Simulation summary

| Crystal | Symmetry | Functional | Result |
|---|---|---|---|
| MgZn2-type CaCd2 | - | r2SCAN meta-GGA | R at λ = 450 nm 68 %; R at λ = 550 nm 74 %; R at λ = 633 nm 68 %; R at λ = 650 nm 69 % |
| C12H16MgO8 | P21/c | r2SCAN+rVV10 | number of electrons in occupied 1s states per H atom 0.6; centre of gravity of the occupied H 1s states with respect to the top of the valence band -5.66 eV; number of electrons in occupied 2p states per C atom 2.6; centre of gravity of the occupied C 2p states with respect to the top of the valence band -5.59 eV; number of electrons in occupied 2p states per O atom 4.6; centre of gravity of the occupied O 2p states with respect to the top of the valence band -4.37 eV |